[MGGAC] tetragonal Cu2FePd in P4mm, No. 99, ε_[100] = -2%, uniaxial: net moment = 0.83 μB per atom
[DFT-PBEsol] rhombohedral Al3CoTa2 in R-3m, No. 166, 10 GPa: resistivity at 300 K = 30.3 μΩ cm
[MACE-MPA-0 (machine-learned potential)] orthorhombic O2PbSr in Pmmn, No. 59 (remark: doubtful: it relaxed to a cell whose proportions differ from the given one's by over 8%): volume = 23.5 Å³ per atom
[DFT (LDA)] rhombohedral La2TeTi in R-3m, No. 166 (remark: not the ground state; doubtful: it includes the strain energy of another functional's geometry): energy of formation = -0.25 eV per atom
[LAK] trigonal AsIn4Sb3 in P3m1, No. 156 (remark: doubtful: it includes the strain energy of another functional's geometry): energy of formation = -0.32 eV per atom
[mBEEF] NaPdO6Br in P312 (remark: doubtful): hole mass (harmonic mean over directions) = 5.685 m_e
[DFT-r2SCAN] trigonal Be2KLiSb2 in P-3m1, No. 164: mean electron mass = 0.38 electron masses
[DFT-r2SCAN] orthorhombic dimanganese nitride in Pnnm, No. 58: lowest optical phonon at the zone centre (negative if imaginary) = 190.5 cm⁻¹